Calculated properties

Within MACE-MPA-0 (machine-learned potential), BaSr3S4 (space group P63/mmc) is found to have a Debye temperature Θ$_{D}$ from the average sound velocity of 278.7 K.
Within HSE06, a neutral Ti vacancy (V$_{\mathrm{Ti}}$) (site 3 of 3) in Ti$_{6}$TaAlC$_{4}$ (space group P$\bar{6}$m2, #187) (48-atom simulation cell) is found to have a DOS within ~0.4 eV of E$_{F}$ of 0.365 states/eV per atom.
Within r2SCAN, Zr$_{2}$InN (space group Cmcm, #63) is found to have a mean atomic volume of 17.2 Å^3/atom.
Sb substituting for Se in MgCd2SSe2 (space group Imm2) (1 in 10) was studied in HSE06, where its substitutional energy equals 2.84 eV.